{"compound": "aqueous [Ga(C6H5O)(H2O)5]²⁺", "system": "octahedral, singlet, ligand bound by 1 phenolic O; ligand, in any protonation state: phenolate", "method": "B3LYP-D4/C-PCM with no outer waters", "d(O–H) of the most positively charged hydrogen [angstrom]": 0.973, "vibrational zero-point energy [kJ/mol]": 581.3, "Ga coordination number": 6}
{"compound": "[VOCl(OH)(H2O)2](aq)", "system": "distorted trigonal bipyramidal, doublet", "method": "B3LYP-D4/C-PCM with no outer waters", "d(O–H) of the most positively charged hydrogen [angstrom]": 0.973, "vibrational zero-point energy [kJ/mol]": 177.6, "V coordination number": 5}
{"compound": "[Y(HO2)3(H2O)3](aq)", "system": "roughly capped square antiprismatic, singlet, ligand bound by 3 O and 3 OH, protonated at coordinated O ×3; ligand, in any protonation state: peroxide", "method": "B3LYP-D4/C-PCM with no outer waters", "d(O–H) of the most positively charged hydrogen [angstrom]": 0.970, "vibrational zero-point energy [kJ/mol]": 314.5, "Y coordination number": 9}
{"compound": "[Fe(C6H4N3)(H2O)5]⁺(aq)", "system": "octahedral, quintet, ligand bound by 1 ring N; ligand, in any protonation state: benzotriazole", "method": "B3LYP-D4/C-PCM with no outer waters", "d(O–H) of the most positively charged hydrogen [angstrom]": 0.971, "vibrational zero-point energy [kJ/mol]": 571.8, "Fe coordination number": 6}
{"compound": "[Ta(CH4N2O)(OH)5](aq)", "system": "octahedral, singlet, ligand bound by 1 carbonyl O; ligand, in any protonation state: urea", "method": "B3LYP-D4/C-PCM with no outer waters", "d(O–H) of the most positively charged hydrogen [angstrom]": 0.969, "vibrational zero-point energy [kJ/mol]": 335.7, "Ta coordination number": 6}
{"compound": "aqueous [Fe(NH3)2(H2O)4]³⁺ ion", "system": "geometry: octahedral, multiplicity: 6", "method": "B3LYP-D4/C-PCM with no outer waters", "d(O–H) of the most positively charged hydrogen [angstrom]": 0.974, "vibrational zero-point energy [kJ/mol]": 461.5, "Fe coordination number": 6}
{"compound": "[Sc(HO2)3(H2O)3](aq)", "system": "distorted dodecahedral, singlet, ligand bound by 3 O and 2 OH, protonated at O and coordinated O ×2; ligand, in any protonation state: peroxide", "method": "B3LYP-D4/C-PCM with no outer waters", "d(O–H) of the most positively charged hydrogen [angstrom]": 0.970, "vibrational zero-point energy [kJ/mol]": 325.8, "Sc coordination number": 8}
{"compound": "[Zr(H3SiO4)(OH)4(H2O)]⁻(aq)", "system": "distorted octahedral, singlet, ligand bound by 1 O, protonated at O ×3; ligand, in any protonation state: silicate", "method": "B3LYP-D4/C-PCM with no outer waters", "d(O–H) of the most positively charged hydrogen [angstrom]": 0.971, "vibrational zero-point energy [kJ/mol]": 317.4, "Zr coordination number": 6}